Compound; Space group; Case; Functional; Remark; Isotropic ⁷⁵As hyperfine coupling a [MHz]; Axial ⁷⁵As hyperfine coupling b (A∥ = a + 2b) [MHz]
zinc-blende GaAs; F-43m; N on As's site next to a vacancy of Ga, charge -2, spin 1/2, about C1 symmetry, nucleus: As with 4 Ga at 2.45 to 2.50 Å, 7.71 Å from the atom with the most spin; DD-PBE0 on HSE06 geometries; the isotropic part lacks core polarization; 15.3; 14.1